Simulation summary

When an O atom (in CH3O; bonded to C, and to Ti of the surface; accepting an H bond from O) of the adsorbed product of the step OH* + MeOH → OMe* + H2O on hydroxylated anatase TiO2(001), with 4.7 terminal OH per nm² (coverage 0.78 per nm²) is calculated with PBEsol ΔSCF on r2SCAN+rVV10 geometries (remark: the real surface's full reconstruction is left out; the product may have lower forms), the O 1s binding energy (referenced to the vacuum level of the adsorbate-free surface, calibrated to one measured line) is 537.07 eV and the O 1s core-level shift with respect to the substrate line is 1.39 eV.

When an O atom (in C5H7O2; bonded to C, and to Zr of the surface) of reacted acetylacetone (enol) (split into C5H7O2 (on Zr) and H (on O)) on surface-hydroxylated m-ZrO$_2$(001) (7.5 OH_br/nm²) (areal coverage of 0.93 per square nanometer) is calculated with HSE06 ΔSCF on r2SCAN+rVV10 geometries (remark: its lab check passed, but had no case like this; other products may be lower), the O 1s binding energy (referenced to the vacuum level of the adsorbate-free surface, calibrated to one measured line) is 536.22 eV and the O 1s core-level shift with respect to the substrate line is 1.17 eV.

We ran PBEsol ΔSCF on r2SCAN+rVV10 geometries on a surface O atom (bonded to 2 Ga, and to Si of the adsorbate; 0.1 Å above the adsorbate-free surface's top heavy atom; O-Ga 1.87 to 2.11 Å, O-adsorbate Si 1.64 Å) beside reacted SiH(NMe2)3 (split into C4H12N2Si (on Ga and O), H (on Ga) and C2H6N (on Ga)) on adsorbate-free β-Ga$_2$O$_3$(010) (areal coverage of 0.73 per square nanometer) (remark: its lab check passed, but had no case like this; the surface is metastable, as it has a lower form; other products may be lower) and found that its O 1s binding energy (referenced to the vacuum level of the adsorbate-free surface, calibrated to one measured line) is 537.79 eV and its O 1s core-level shift with respect to the substrate line is 1.36 eV.

We ran PBEsol ΔSCF on r2SCAN+rVV10 geometries on a surface O atom (bonded to H and Si, and to Si of the adsorbate; 3.3 Å below the adsorbate-free surface's top heavy atom) beside intact adsorbed SiH2 on TMS-functionalized α-cristobalite SiO$_2$(101) with 2.4 O-TMS and 2.4 OH per nm² (areal coverage of 0.61 per square nanometer) (remark: its lab check passed, but had no case like this; one of several forms of this termination; at best metastable, as a reacted form is lower) and found that its O 1s binding energy (referenced to the vacuum level of the adsorbate-free surface, calibrated to one measured line) is 539.14 eV and its O 1s core-level shift with respect to the substrate line is 1.92 eV.

When an O atom (bonded to C; O-C 1.18 Å; one of 2 alike) of intact adsorbed dicobalt hexacarbonyl tert-butylacetylene on bare RuAl(110) (coverage 1.00 per nm²) is calculated with r2SCAN ΔSCF on r2SCAN+rVV10 geometries (remark: its lab check passed, but had no case like this; partly dissociated, with a bond stretched by over 18%; at best metastable, as a reacted form is lower), the binding energy of the O 1s photoemission line (zero at the Fermi level, calibrated using one measured line) is 530.74 eV.

We ran r2SCAN ΔSCF on r2SCAN+rVV10 geometries on a surface O atom (bonded to 2 Al, and to Ta of the adsorbate; 0.1 Å above the adsorbate-free surface's top heavy atom; one of 2 alike) beside the adsorbed product of the step O-H* + O-TaCl4* → (O)2TaCl3* + HCl (earlier: TaCl5 binds at O-H and loses Cl as HCl) on α-Al$_2$O$_3$ (0001) (hydroxylated, bridging OH: 15.3 nm⁻²) (areal coverage of 0.73 per square nanometer) (remark: its lab check passed, but had no case like this; the product may have lower forms) and found that its O 1s binding energy (referenced to the vacuum level of the adsorbate-free surface, calibrated to one measured line) is 534.52 eV, its O 1s core-level shift with respect to the substrate line is 0.28 eV, its initial-state component of the O 1s binding energy shift with respect to the substrate line is 0.81 eV and its O 1s final-state shift vs. the substrate line is -0.53 eV.

We ran PBEsol ΔSCF on r2SCAN geometries on an O atom (bonded to 1 Hf at 2.09 Å and 3 Ti at 2.12 to 2.19 Å; 1.3 Å outside the electrode's outer plane) in a stack of amorphous HfO2 between TiN(111) electrodes with 5.2 more O per nm² (remark: atoms' shifts narrowly missed their lab check; one small model of the interface; the stack has a lower, rebuilt form; the oxide's binding energies are probably too high) and found that its O 1s CEBE (zero at E$_F$, scale calibrated to one measured line) is 531.37 eV.

We ran HSE06 ΔSCF on r2SCAN+rVV10 geometries on a surface O atom (bonded to Ga and In; 2.8 Å below the adsorbate-free surface's top heavy atom) beside the adsorbed product of the step O-H* + O-AlMe(OiPr)* → (O)2Al(OiPr)* + CH4 (earlier: AlMe2(OiPr) monomer binds at O-H and loses Me as CH4) on OH-terminated amorphous InGaZnO$_4$ (6.9 OH nm⁻²) (areal coverage of 0.86 per square nanometer) (remark: its lab check passed, but had no case like this; one small patch, and a learned potential made the glass; the surface is metastable, as it has a lower form; the product may have lower forms) and found that its O 1s binding energy (referenced to the vacuum level of the adsorbate-free surface, calibrated to one measured line) is 534.22 eV and its O 1s core-level shift with respect to the substrate line is -0.31 eV.

We ran PBEsol ΔSCF on r2SCAN+rVV10 geometries on an O atom (bonded to C, and to Si of the surface) of intact adsorbed acetylacetone (enol) on bare Si$_{0.5}$Ge$_{0.5}$(100) in the p(2×2) buckled-dimer reconstruction (areal coverage of 0.82 per square nanometer) (remark: one random arrangement of the alloy) and found that its O 1s binding energy (referenced to the vacuum level of the adsorbate-free surface, calibrated to one measured line) is 536.87 eV.

We ran PBEsol ΔSCF on HSE06 geometries on the mean line of the regular O atoms inside the amorphous SiO2 in a stack of SiO2 on 3C-SiC(001) (remark: one small model of the interface) and found that its core-level O 1s binding energy (from the valence band maximum of 3C-SiC, calibrated to one measured line) is 531.44 eV.

We ran r2SCAN ΔSCF on r2SCAN+rVV10 geometries on a surface O atom (bonded to 4 Hf; 3.6 Å below the adsorbate-free surface's top heavy atom) beside intact adsorbed HfCl4 on amorphous HfO$_2$ with a surface fluorine density of 6.7 nm⁻² (areal coverage of 0.84 per square nanometer) (remark: its lab check passed, but had no case like this; one small patch, and a learned potential made the glass; the surface is metastable, as it has a lower form; a bond of the surface opens) and found that its O 1s binding energy (referenced to the vacuum level of the adsorbate-free surface, calibrated to one measured line) is 536.12 eV, its O 1s core-level shift with respect to the substrate line is 0.49 eV, its initial-state component of the O 1s binding energy shift with respect to the substrate line is 0.36 eV and its O 1s final-state shift vs. the substrate line is 0.13 eV.

We ran r2SCAN ΔSCF on r2SCAN+rVV10 geometries on an O atom (bonded to H and C) of intact adsorbed hexafluoroacetylacetone (enol) on bare (110) face of GaAs (areal coverage of 0.74 per square nanometer) (remark: its lab check passed, but had no case like this) and found that its O 1s binding energy (referenced to the vacuum level of the adsorbate-free surface, calibrated to one measured line) is 537.36 eV.

We ran PBEsol ΔSCF on r2SCAN+rVV10 geometries on a surface O atom (bonded to 2 H and In; donating 2 H bonds to O; 0.9 Å above the adsorbate-free surface's top heavy atom) beside reacted HCOOH (split into CHO2 (on In) and H (on O)) on hydroxylated bixbyite In2O3(111), with 3.4 bridging OH per nm² (coverage 0.56 per nm²) (remark: other products may be lower) and found that its O 1s binding energy (referenced to the vacuum level of the adsorbate-free surface, calibrated to one measured line) is 537.64 eV and its O 1s core-level shift with respect to the substrate line is 3.59 eV.

When an O atom (in C5H7O2; bonded to C, and to 2 W of the surface) of the adsorbed product of the step Cu(acac)2 → Cu(acac)* + acac* on clean W(110) (areal coverage of 0.88 per square nanometer) is calculated with r2SCAN ΔSCF on r2SCAN+rVV10 geometries (remark: its lab check passed, but had no case like this; the product may have lower forms), the binding energy of the O 1s photoemission line (zero at the Fermi level, calibrated using one measured line) is 531.63 eV.

When a surface O atom (bonded to Y, and to Ti of the adsorbate; 0.7 Å above the adsorbate-free surface's top heavy atom) beside the adsorbed product of the step O-H* + Ti(NMe2)4 → O-Ti(NMe2)3* + HNMe2 on hydroxylated bixbyite Y$_2$O$_3$(111) substrate with 3.1 × 10¹⁴ bridging OH groups/cm² (areal coverage of 0.52 per square nanometer) is calculated with r2SCAN ΔSCF on r2SCAN+rVV10 geometries (remark: its lab check passed, but had no case like this; the product may have lower forms), the O 1s binding energy (referenced to the vacuum level of the adsorbate-free surface, calibrated to one measured line) is 534.08 eV, the O 1s core-level shift with respect to the substrate line is 1.19 eV, the initial-state component of the O 1s binding energy shift with respect to the substrate line is 1.16 eV and the O 1s final-state shift vs. the substrate line is 0.03 eV.

We ran r2SCAN ΔSCF on r2SCAN+rVV10 geometries on an O atom (in OH; bonded to H, and to C of the surface) of reacted H2O (split into OH (on C) and H (on C)) on hydrogen-free diamond(100) (2×1) symmetric-dimer surface (areal coverage of 0.99 per square nanometer) (remark: other products may be lower) and found that its O 1s binding energy (referenced to the vacuum level of the adsorbate-free surface, calibrated to one measured line) is 538.13 eV.

We ran r2SCAN ΔSCF on an O atom (bonded to 2 Hf at 2.00 to 2.07 Å and 1 Mo at 2.20 Å; 2.8 Å from the defect's centre; 2.0 Å into the monoclinic HfO2(010) from the electrode's outer plane) at Si on Mo's site (0.4 Å into the electrode from the electrode's outer plane) in a stack of m-HfO$_2$(010) between two Mo(110) contacts (5.6 extra O/nm²) (remark: atoms' shifts narrowly missed their lab check; one small model of the interface; includes a wider rearrangement of the stack; the oxide's binding energies are probably too high) and found that its O 1s CEBE (zero at E$_F$, scale calibrated to one measured line) is 530.10 eV.

We ran PBEsol ΔSCF on r2SCAN+rVV10 geometries on a surface O atom (bonded to 2 La, and to C of the adsorbate; 0.9 Å above the adsorbate-free surface's top heavy atom) beside intact adsorbed HCOOH on bare hexagonal La$_2$O$_3$(0001) surface (areal coverage of 0.83 per square nanometer) (remark: its lab check passed, but had no case like this; at best metastable, as a reacted form is lower; a bond of the surface opens; a little less sure, as it converged slowly) and found that its O 1s binding energy (referenced to the vacuum level of the adsorbate-free surface, calibrated to one measured line) is 535.29 eV.

We ran r2SCAN ΔSCF on r2SCAN+rVV10 geometries on a surface O atom (bonded to 2 H and Ta; donating an H bond to O; 2.3 Å below the adsorbate-free surface's top heavy atom) beside the adsorbed product of the step O-H* + O-TaCl4* → (O)2TaCl3* + HCl (earlier: TaCl5 binds at O-H and loses Cl as HCl) on OH-terminated amorphous Ta$_2$O$_5$ (4.7 OH nm⁻²) (areal coverage of 0.79 per square nanometer) (remark: its lab check passed, but had no case like this; one small patch, and a learned potential made the glass; the surface is metastable, as it has a lower form; the product may have lower forms) and found that its O 1s binding energy (referenced to the vacuum level of the adsorbate-free surface, calibrated to one measured line) is 538.75 eV, its O 1s core-level shift with respect to the substrate line is 3.51 eV, its initial-state component of the O 1s binding energy shift with respect to the substrate line is 1.39 eV and its O 1s final-state shift vs. the substrate line is 2.12 eV.

When an O atom (bonded to H and C, and to Ru of the surface) of intact adsorbed tBuOH on bare Ru(0001) (coverage 0.99 per nm²) is calculated with RPBE ΔSCF on r2SCAN+rVV10 geometries (remark: its lab check passed, but had no case like this), the binding energy of the O 1s photoemission line (zero at the Fermi level, calibrated using one measured line) is 532.71 eV.

We ran r2SCAN ΔSCF on r2SCAN+rVV10 geometries on an O atom (in a molecule with no bond to the surface; bonded to H and C; donating an H bond to O) of intact adsorbed 2,2,6,6-tetramethyl-3,5-heptanedione (enol) on (0001)-oriented β-Si$_3$N$_4$ with surface concentrations of 6.0 × 10¹⁴ NH$_2$/cm² and 6.0 × 10¹⁴ NH/cm² (areal coverage of 0.67 per square nanometer) (remark: its lab check passed, but had no case like this) and found that its O 1s binding energy (referenced to the vacuum level of the adsorbate-free surface, calibrated to one measured line) is 537.64 eV.

We ran LAK ΔSCF on r2SCAN geometries on an added O atom (bonded to 6 Ti at 2.21 to 2.24 Å; 3.5 Å into the electrode from the electrode's outer plane that the polarization points towards) at O on N's site (3.5 Å into the electrode from the electrode's outer plane that the polarization points towards) in a stack of orthorhombic Hf$_{0.5}$Zr$_{0.5}$O$_2$ thin film between (111)-oriented TiN electrodes (remark: atoms' shifts narrowly missed their lab check; one small model of the interface; the stack's own moments are left out) and found that its O 1s CEBE (zero at E$_F$, scale calibrated to one measured line) is 531.30 eV.

We ran HSE06 ΔSCF on r2SCAN+rVV10 geometries on an O atom (in C13H17HfO; bonded to C and Hf) of reacted Hf(MeCp)2Me(OMe) (split into C13H17HfO (on O) and CH3 (on Cu)) on bare (111) face of Cu$_2$O (areal coverage of 0.81 per square nanometer) (remark: its lab check passed, but had no case like this; another termination may be more stable; the surface is metastable, as it has a lower form; includes a rearrangement of the slab; other products may be lower; less sure, as electrons probably drifted into a level that the hole pulls down) and found that its O 1s binding energy (referenced to the vacuum level of the adsorbate-free surface, calibrated to one measured line) is 536.34 eV and its O 1s core-level shift with respect to the substrate line is 0.67 eV.

We ran HSE06 ΔSCF on r2SCAN+rVV10 geometries on a surface O atom (bonded to H and Zn, and to Al of the adsorbate; accepting an H bond from O; 0.1 Å above the adsorbate-free surface's top heavy atom) beside the adsorbed product of the step O-H* + AlMe3 → O-AlMe2* + CH4 on hydroxylated wurtzite ZnO(10$\bar{1}$0) with 3.0 terminal OH, 3.0 bridging OH and 3.0 H$_2$O per nm² (areal coverage of 0.75 per square nanometer) (remark: its lab check passed, but had no case like this; the product may have lower forms) and found that its O 1s binding energy (referenced to the vacuum level of the adsorbate-free surface, calibrated to one measured line) is 537.20 eV and its O 1s core-level shift with respect to the substrate line is 2.25 eV.